First-principles data

[HSE06+D3] Sb2S2Te [R-3m], sheet, 2 layers: calculated band gap = 1.42 eV
[PBEsol] WNbTe4, sheet (remark: doubtful: the cell and its end members may not have kept one structure): energy of mixing from WTe2 and NbTe2 as such sheets = 4.335 meV/atom
[LDA] CaO3, (010) film, about 9 Å thick: calculated smallest direct gap = 2.349 eV
[r2SCAN] Pb2AuI7 [P-1], (100) surface, 4.3 Å film: ionization energy = 6.28 eV
[PBEsol] Ti2Ca2BaH14 [I4/mmm, tetragonal], neutral H vacancy (2-fold site), 38-site supercell, all Δμ = 0 relative to the elemental phases: formation energy = 0.93 eV
[PBEsol] AlAg2BSe4 (100) [I-4, tetragonal], 5.8 Å slab: mean distance to the nearest neighbour = 2.176 Å, distance between the film's outermost nuclei = 7.144 Å, shortest distance between two atoms = 1.873 Å
[WC] InPd4Sr [F-43m, cubic], K at the Sr position, with 12.5% potassium: density of states within about 0.4 eV of the Fermi level = 0.462 states/eV per atom
[LDA] In3Cu2 [P-3m1, trigonal]: density of states within about 0.4 eV of the Fermi level = 0.341 states/eV per atom
[WC] Ti3AlO [Cmcm], (110) surface, 5.8 Å film: calculated band gap = 0.00 eV
[LDA+U] SrSiO3 [P-1], Cr substituting for Si (site 3 of 3), 1 in 6: net spin moment of the cell = 2 μB, largest spin moment on one atom = 1.887 μB
[AM05] FeSi-type RuGe, Ir at the Ru position, substitution level 1/16 (remark: doubtful: it includes the strain energy of another functional's geometry): substitution energy = 0.27 eV
[r2SCAN] InTi3N (010) [C2/m, monoclinic], 8.3 Å slab: density of states within about 0.2 eV of the Fermi level = 0.881 states/eV per atom